Calculated properties

With r2SCAN, we obtain for the (11-20) surface of CuPt-ordered InGaSb2 (space group R3m) (9.1 Å film) an ionization potential (IP) of 4.78 eV.

Calculations on a sheet of SnGeHf2O6 with PBE0@PBE (remark: doubtful) yield an ionization potential (IP) of 6.99 eV.

With r2SCAN, we obtain for the (112̄0) surface plane of AlIn₂NP₂ (space group P3m1) (thickness t = 7.7 Å) an ionization potential (IP) of 5.53 eV.

With PBEsol, we obtain for the (110) surface plane of β-Li₃Sb (thickness t = 13.9 Å) an ionization potential (IP) of 3.92 eV. Experimentally, Li3Sb (α, Na3As type, P63/mmc) has an ionisation energy of 3.9 eV (photoemissive threshold).

With LDA, we obtain for the (001) surface plane of galena (PbS) (space group Fm3̄m) (thickness t = 12.0 Å) an ionization potential (IP) of 4.80 eV. Experiment gives PbS (Fm-3m) an ionisation energy of 5 eV (photoemission threshold).

With PBEsol, we obtain for the (001) surface plane of perovskite ZnNaF₃ (thickness t = 10.8 Å) an ionization potential (IP) of 7.28 eV.

Calculations on the (112̄0) surface plane of In₃P₂As (space group P3m1) (thickness t = 8.4 Å) with LDA yield an ionization potential (IP) of 5.25 eV.

Calculations on a sheet of Mg4H2O5 (space group P-3m1) (1 layer) with PBE+D3(BJ) yield an ionization potential (IP) of 3.64 eV.

With PBE+D3, we obtain for the (001) surface plane of B1 BaSe (thickness t = 10.0 Å) an ionization potential (IP) of 4.23 eV. In experiments on BaSe (cubic, Fm-3m), the ionisation energy is 4.7 eV (298 K, photoelectric threshold).

With PBEsol, we obtain for the (100) surface of YNbO4 (space group P21) (10.2 Å film) an ionization potential (IP) of 6.83 eV.

With PBE, we obtain for the (110) surface of zinc-blende GaN (space group F-43m) (9.7 Å film) an ionization potential (IP) of 5.76 eV. Experiment gives GaN (P63mc) an ionisation energy of 7.5 eV (p-type; sum of electron affinity and band gap).

Calculations on the (101̄0) surface plane of hexagonal CdTe (thickness t = 4.0 Å) with PW91 yield an ionization potential (IP) of 5.36 eV. In the lab, CdTe (F-43m) shows an ionisation energy of 5.78 eV.